Calculated properties

## Sr2La2O5 (space group No. 64)
r2SCAN results
low-frequency dielectric constant: 30

## FeCrIrO6 (space group No. 163), 300 K
r2SCAN+U results
frequency ω at which the normalized cumulative κ_L of 100 nm grains reaches 50%: 90 cm-1
frequency ω at which the normalized cumulative κ_L of 100 nm grains reaches 90%: 218 cm-1

## monoclinic Gd2O3 (space group C2/m)
r2SCAN results
rms vibrational amplitude of Gd in the a direction at 298 K: 0.077 Å
rms displacement of Gd along the b axis at 298 K: 0.065 Å
√⟨u_c²⟩ of Gd at 298 K: 0.073 Å
rms vibrational amplitude of O in the a direction at 298 K: 0.098 Å
rms displacement of O along the b axis at 298 K: 0.082 Å
√⟨u_c²⟩ of O at 298 K: 0.088 Å

## La8As3SeS4 (space group R-3m)
r2SCAN results
superconducting transition temperature for μ* = 0.10: 0.00 K
superconducting transition temperature for μ* = 0.16: 0.00 K